Relaxed structures from a DFT study of Ga on As's site next to Te on As's site in GaAs (F-43m)

They can include metastable forms, forms that only their symmetry keeps from distorting, and reference structures, such as a clean host or a free molecule. Many lattices were held, and may come from another functional. Learned potentials proposed many of the starting structures, and made any amorphous part.

A supercell with the defect (106 As, 109 Ga and 1 Te atoms, charge -1), relaxed in r2SCAN:
216
Lattice="0 0 -17.0037 17.0042 0 0 0 -17.0043 0" pbc="T T T"
Ga 5.635 -16.982 -17.001
Ga 2.831 -14.19 -16.997
Ga 8.504 -14.168 -17.001
Ga 5.671 -11.342 -16.998
Ga 8.525 -8.525 -16.998
Ga 14.168 -8.504 -17.001
Ga 11.342 -5.671 -16.998
Ga 16.982 -5.635 -17.001
Ga 14.19 -2.831 -16.997
Ga 5.79 -5.79 -16.901
Ga 2.62 -2.619 -16.915
As 1.393 -15.573 -15.575
As 7.085 -15.586 -15.587
As 12.755 -15.584 -15.585
As 4.249 -12.754 -15.587
As 9.921 -12.752 -15.584
As 15.584 -12.755 -15.585
As 1.414 -9.92 -15.587
As 7.087 -9.921 -15.584
As 12.752 -9.921 -15.584
As 4.24 -7.107 -15.56
As 9.921 -7.087 -15.584
As 15.586 -7.085 -15.587
As 7.107 -4.24 -15.56
As 12.754 -4.249 -15.587
As 9.92 -1.415 -15.587
As 15.573 -1.392 -15.575
As 1.409 -4.27 -15.544
As 4.27 -1.408 -15.544
Ga 2.83 -16.976 -14.17
Ga 8.502 -17 -14.17
Ga 0.011 -14.162 -14.161
Ga 5.667 -14.168 -14.169
Ga 11.339 -14.173 -14.172
Ga 2.835 -11.339 -14.169
Ga 8.505 -11.339 -14.167
Ga 14.173 -11.339 -14.172
Ga 5.671 -8.519 -14.154
Ga 11.339 -8.505 -14.167
Ga 17 -8.502 -14.17
Ga 8.519 -5.671 -14.154
Ga 14.168 -5.667 -14.169
Ga 11.339 -2.835 -14.169
Ga 16.976 -2.83 -14.17
Ga 14.162 -0.011 -14.161
Ga 2.82 -5.669 -14.143
Ga 5.669 -2.82 -14.143
As 9.92 -15.585 -12.753
As 15.584 -15.584 -12.755
As 7.086 -12.753 -12.752
As 12.753 -12.753 -12.753
As 9.92 -9.92 -12.752
As 15.585 -9.92 -12.752
As 7.086 -7.086 -12.75
As 12.752 -7.086 -12.752
As 1.413 -1.413 -12.76
As 4.251 -15.578 -12.744
As 1.416 -12.741 -12.742
As 4.249 -9.925 -12.746
As 1.413 -7.097 -12.74
As 4.251 -4.251 -12.745
As 15.578 -4.251 -12.744
As 9.925 -4.25 -12.745
As 7.097 -1.413 -12.74
As 12.741 -1.416 -12.742
Ga 5.668 -16.999 -11.334
Ga 11.333 -17.002 -11.332
Ga 2.833 -14.164 -11.331
Ga 8.503 -14.17 -11.337
Ga 14.173 -14.173 -11.338
Ga 5.67 -11.34 -11.334
Ga 11.338 -11.338 -11.336
Ga 17.002 -11.333 -11.332
Ga 2.831 -8.508 -11.33
Ga 8.504 -8.504 -11.334
Ga 14.169 -8.503 -11.337
Ga 5.668 -5.668 -11.333
Ga 11.34 -5.67 -11.334
Ga 16.999 -5.668 -11.334
Ga 2.825 -2.825 -11.339
Ga 8.508 -2.831 -11.33
Ga 14.164 -2.833 -11.331
Ga -0.001 0.002 -11.341
As 1.415 -15.586 -9.919
As 7.087 -15.584 -9.919
As 12.753 -15.585 -9.919
As 4.252 -12.75 -9.919
As 9.92 -12.753 -9.919
As 15.585 -12.753 -9.919
As 1.415 -9.921 -9.921
As 7.086 -9.92 -9.919
As 12.753 -9.92 -9.919
As 4.252 -7.087 -9.921
As 9.919 -7.086 -9.919
As 15.583 -7.087 -9.919
As 7.087 -4.252 -9.921
As 12.75 -4.252 -9.919
As 1.414 -4.249 -9.92
As 4.249 -1.414 -9.92
As 9.921 -1.415 -9.921
As 15.586 -1.415 -9.919
Ga 8.512 -16.999 -8.511
Ga 14.172 -17 -8.5
Ga 5.667 -14.167 -8.505
Ga 11.339 -14.169 -8.502
Ga 17 -14.172 -8.5
Ga 2.83 -11.335 -8.51
Ga 8.503 -11.337 -8.501
Ga 14.169 -11.339 -8.502
Ga 5.668 -8.503 -8.504
Ga 11.337 -8.503 -8.501
Ga 16.999 -8.512 -8.511
Ga 2.831 -5.671 -8.509
Ga 8.503 -5.667 -8.504
Ga 14.167 -5.667 -8.505
Ga -0.001 -2.83 -8.497
Ga 5.671 -2.831 -8.509
Ga 11.335 -2.829 -8.511
Ga 2.83 0.001 -8.497
As 4.25 -15.575 -7.093
As 9.92 -15.584 -7.087
As 15.59 -15.59 -7.082
As 7.086 -12.753 -7.086
As 12.754 -12.754 -7.085
As 1.414 -12.742 -7.098
As 4.254 -9.927 -7.094
As 9.919 -9.919 -7.085
As 15.584 -9.921 -7.087
As 1.414 -7.1 -7.104
As 7.086 -7.086 -7.088
As 12.752 -7.086 -7.086
As 9.927 -4.254 -7.094
As 4.248 -4.248 -7.096
As 15.575 -4.25 -7.093
As 1.414 -1.414 -7.079
As 7.1 -1.414 -7.104
As 12.742 -1.414 -7.098
Ga 5.685 -16.995 -5.702
Ga 11.341 -16.998 -5.669
Ga 2.816 -14.161 -5.677
Ga 8.504 -14.169 -5.669
Ga 14.173 -14.173 -5.666
Ga 5.665 -11.341 -5.667
Ga 11.338 -11.338 -5.67
Ga 16.998 -11.341 -5.669
Ga 2.827 -8.523 -5.689
Ga 8.502 -8.502 -5.669
Ga 14.169 -8.504 -5.669
Ga 5.662 -5.662 -5.686
Ga 11.341 -5.665 -5.667
Ga 16.995 -5.685 -5.702
Ga 2.838 -2.838 -5.666
Ga 8.523 -2.827 -5.689
Ga 14.161 -2.816 -5.677
Ga -0.001 0.002 -5.639
As 1.44 -15.575 -4.261
As 7.086 -15.581 -4.256
As 4.252 -12.755 -4.255
As 9.92 -12.752 -4.254
As 1.414 -9.923 -4.252
As 7.087 -9.921 -4.254
As 12.752 -9.92 -4.254
As 4.259 -7.112 -4.278
As 9.921 -7.087 -4.254
As 15.581 -7.086 -4.256
As 1.362 -4.25 -4.299
As 7.112 -4.259 -4.279
As 12.755 -4.252 -4.255
As 4.25 -1.362 -4.299
As 9.923 -1.414 -4.252
As 15.575 -1.44 -4.261
As 12.757 -15.589 -4.249
As 15.589 -12.757 -4.249
Ga 2.705 -5.769 -2.968
Ga 5.769 -2.705 -2.968
Ga 8.515 -16.985 -2.839
Ga 14.197 -17.001 -2.835
Ga 5.681 -14.156 -2.824
Ga 11.343 -14.168 -2.838
Ga 17.001 -14.197 -2.835
Ga 2.827 -11.351 -2.835
Ga 8.509 -11.334 -2.835
Ga 14.168 -11.343 -2.838
Ga 5.663 -8.52 -2.833
Ga 11.334 -8.509 -2.835
Ga 16.985 -8.515 -2.839
Ga 8.52 -5.664 -2.833
Ga 14.156 -5.681 -2.824
Ga 0.031 -2.796 -2.778
Ga 11.351 -2.827 -2.836
Ga 2.796 -0.031 -2.778
Ga 1.374 -1.374 -1.471
As 4.264 -15.561 -1.439
As 9.927 -15.58 -1.415
As 15.57 -15.57 -1.394
As 1.415 -12.764 -1.417
As 7.099 -12.74 -1.416
As 12.741 -12.741 -1.418
As 4.249 -9.929 -1.417
As 9.926 -9.926 -1.419
As 15.58 -9.927 -1.415
As 1.387 -7.098 -1.406
As 7.122 -7.122 -1.43
As 12.74 -7.099 -1.416
As 15.56 -4.264 -1.439
Te 4.25 -4.25 -1.398
As 9.929 -4.249 -1.417
As 7.098 -1.387 -1.406
As 12.764 -1.415 -1.417
Ga 14.159 -14.159 -0.015
Ga 0 -11.348 -0.002
Ga 11.336 -11.335 0.001
Ga 2.833 -8.511 -0.007
Ga 8.511 -2.833 -0.007
Ga 0.04 -0.04 -0.048
Ga 11.348 0 -0.002
